Calculations on an O atom (bonded to 1 In and 2 Ga; 2.76 Å from the defect) (the higher in shift of 2 such) at an O vacancy holding two H (charge +2; as one H on metal and a hydroxyl; the missing O was bonded to 2 In, 1 Ga and 1 Zn; nearest metals Ga at 1.7 Å, Zn at 2.0 Å, In at 2.6 Å, In at 2.9 Å and Ga at 3.1 Å) in low-density amorphous InGaZnO4 (5.53 g/cm³) with DFT (r2SCAN) (remark: not checked against measurements; a learned potential made the glass; without the cell's charged background, about 0.2 eV higher per unit of positive charge; with the core hole its sign may differ) yield an initial-state O 1s core-level binding energy shift relative to the O average in the defect-free film of 0.72 eV and a defect-induced initial-state shift in the O 1s binding energy of the same atom of 0.24 eV.